Σ99 (557)[1-10] STGB in FCC copper by r2SCAN (remark: not checked against measurements; a lower structure may exist; the work of separation may be too high; may not be converged; the cut leaves faces that lie above the crystal's plain ones; may depend on the cell's size) -> work of separation into two free surfaces 3.03 J/m^2
Σ89 (994)[1-10] symmetric tilt grain boundary in bcc Mo by r2SCAN (remark: not checked against measurements) -> work of separation into two free surfaces 4.24 J/m^2
Σ25(430)[001] symmetric tilt GB in bcc W by r2SCAN (remark: not checked against measurements) -> work of separation into two free surfaces 5.46 J/m^2
fcc-Ir(111)/Cl/fcc-Ir(111) with an interfacial Cl areal density of 12.1 nm⁻², layers listed bottom-up, with close-packed rows aligned and the two leads in twin orientation by PBEsol (remark: the same calculation in r2SCAN missed its lab check; an idealized interface; a small or negative work is unsure) -> W_sep (weakest cleavage plane) 0.03 J/m^2
the Σ51 (551)[1-10] symmetric tilt grain boundary in fcc Au by r2SCAN (remark: not checked against measurements; a lower structure may exist; the work of separation may be too high; may not be converged) -> work of separation into two free surfaces 1.68 J/m^2
the Σ99 (771)[1-10] symmetric tilt grain boundary in diamond-cubic Si by HSE06 (remark: not checked against measurements; a lower structure may exist; may depend on the cell's size) -> work of separation into two free surfaces 3.02 J/m^2
[11-2] symmetric tilt GB Σ21(4-21) of FCC rhodium by PBEsol (remark: not checked against measurements) -> work of separation into two free surfaces 4.35 J/m^2
the Σ7 (111) twist grain boundary in fcc Al by RPBE (remark: not checked against measurements) -> work of separation into two free surfaces 1.26 J/m^2